Formula; Case; Method; Remark; Intra-adsorbate Rh–O bond length [Å]; Longest C-O bond length in the adsorbate [Å]
Rh(Me-amd)(CO)2 adsorbed on Rh(111) precovered with 5.1 C2H5 per nm²; 1.57 nm² cell, Me-amd: N,N'-dimethylacetamidinate; rev-vdW-DF2; a ligand is bound by another atom than usual; 2.11; 1.26